First-principles data

At the GGA-PBEsol level, tetragonal Sc9ZrAl2 [P4/mmm] shows a mean density of states in a window of roughly ±0.4 eV centred on EF of 1.283 states/eV per atom.
According to DFT-LDA, Ta at the Ti position (Ta_{Ti}) in tetragonal TiNi2ZnAl4 [I4/mmm] (sublattice concentration 1/4) has a mean density of states in a window of roughly ±0.4 eV centred on EF of 0.391 states/eV per atom.
According to HSE03, tetragonal MoRh2Cu [I4/mmm] has a mean density of states in a window of roughly ±0.4 eV centred on EF of 0.434 states/eV per atom, a VRH shear modulus G of 110.3 GPa, an aggregate Young's modulus Y (VRH) of 290.8 GPa, a Hill-averaged Poisson ratio of 0.318, a longitudinal wave velocity of the polycrystalline aggregate of 6.059 km s⁻¹ and a transverse wave speed cT in a polycrystalline solid of 3.133 km s⁻¹.
According to HSE06 hybrid DFT, neutral H at an interstitial site (H_{i}) in tetragonal YCo4Ga8 [I4/mmm] (26 atoms per supercell) has a mean density of states in a window of roughly ±0.4 eV centred on EF of 0.352 states/eV per atom.
According to r2SCAN meta-GGA, the neutral Se vacancy (V_{Se}) (site 2 of 3) in monoclinic ordered HfSe1.5Te0.5 [C2/m] (24 atoms per supercell) has a mean density of states in a window of roughly ±0.4 eV centred on EF of 0.298 states/eV per atom.
According to r2SCAN meta-GGA, Pt at the Ag position (Pt_{Ag}) (site 1 of 3) in orthorhombic Ag5In3 [Cmmm] (sublattice concentration 1/20) has a mean density of states in a window of roughly ±0.4 eV centred on EF of 0.308 states/eV per atom.
According to HSE06 hybrid DFT, Se at the S position (Se_{S}) (next to 1 Ga and 3 Rh) in orthorhombic Rh5GaS8 [F222] (sublattice concentration 1/16) has a mean density of states in a window of roughly ±0.4 eV centred on EF of 0.060 states/eV per atom.
According to r2SCAN+SOC, a sheet of RuTlOCl4 has a mean density of states in a window of roughly ±0.4 eV centred on EF of 0.421 states/eV per atom.
At the optB86b-vdW level, P at the N position (P_{N}) in rhombohedral Y2InN [R-3m] (sublattice concentration 1/7) shows a mean density of states in a window of roughly ±0.4 eV centred on EF of 0.552 states/eV per atom.
At the AM05 level, Ti3VC2N2 [Cm] shows a mean density of states in a window of roughly ±0.4 eV centred on EF of 0.416 states/eV per atom.
At the vdW-DF2 level, Co at the Ni position (Co_{Ni}) (site 3 of 5) in rhombohedral FePtNi5 [R3m] (20% Co doping) shows a mean density of states in a window of roughly ±0.4 eV centred on EF of 1.159 states/eV per atom, a DOS spin polarization near EF of -62.11 %, a total spin moment ms of the cell of 7.088 μ_B and a largest local magnetic moment (spin contribution) of 2.599 μ_B.
At the HSE06 hybrid DFT level, tetragonal TaS2 [P4_2/mnm] shows a mean density of states in a window of roughly ±0.4 eV centred on EF of 0.379 states/eV per atom.